Computed values

PBEsol run on Na2CuSbS4 (Amm2), +3% biaxial strain in the (001) plane, other dimensions held finished: ⟨σ∥⟩ (tension positive) = 2.081 GPa
AM05 run on Ga3InN3Sb (Cm), biaxially strained by +1.2% in the (001) plane finished: ⟨σ∥⟩ (tension positive) = 0.927 GPa
rVV10 run on C6H8N10O10 (P-1), +0.5% biaxial strain in the (001) plane finished: ⟨σ∥⟩ (tension positive) = 0.071 GPa
r2SCAN run on TlCuO2 (P63/mmc), +3% biaxial strain in the (0001) plane finished: ⟨σ∥⟩ (tension positive) = 3.486 GPa
r2SCAN run on AlFeRu2 (Fm-3m), biaxially strained by -0.8% in the (110) plane (remark: not the ground state) finished: ⟨σ∥⟩ (tension positive) = -3.986 GPa
r2SCAN run on WTeO6 (Cmmm), biaxially strained by +1.6% in the (100) plane finished: ⟨σ∥⟩ (tension positive) = 7.363 GPa
PBEsol run on cassiterite (SnO2), +3% (100) biaxial strain, out-of-plane dimension fixed finished: ⟨σ∥⟩ (tension positive) = 11.96 GPa
r2SCAN+D3(BJ) run on C17H15NO4 (P1), +2% (001) biaxial strain, out-of-plane dimension fixed finished: ⟨σ∥⟩ (tension positive) = 0.415 GPa
PET-OMat-S+D3(BJ) (machine-learned potential) run on Ac4SiGeI4 (P2/m), biaxially strained by +2.4% in the (001) plane finished: ⟨σ∥⟩ (tension positive) = 1.101 GPa
r2SCAN run on B2 NiMn (Pm-3m), +0.5% biaxial strain in the (001) plane finished: ⟨σ∥⟩ (tension positive) = 0.996 GPa
AM05 run on CoSn4 (P4/nbm), +1% biaxial strain in the (001) plane finished: ⟨σ∥⟩ (tension positive) = 1.840 GPa
PBEsol run on PbPd5As (P4/mmm), biaxially strained by -0.8% in the (001) plane finished: ⟨σ∥⟩ (tension positive) = -1.797 GPa